DFT results

## tetragonal Cr₃V₂ (#139)
PBEsol results
density of states within about 0.4 eV of the Fermi level: 0.751 states/eV per atom

## cubic MoNb₂Pt (#225)
LDA results
lowest optical phonon at the zone centre (negative if imaginary): 114.6 cm⁻¹

## monoclinic Au₂Ga₂SeTe₃ (#5), -3.6% biaxial strain in the (001) plane, other dimensions held
LC-ωPBE results
calculated band gap: 4.79 eV

## Mg3Hf3NiPd5 (Cmm2), at 16 GPa
r2SCAN results
remark: without LO-TO splitting
highest zone-center phonon: 332 cm-1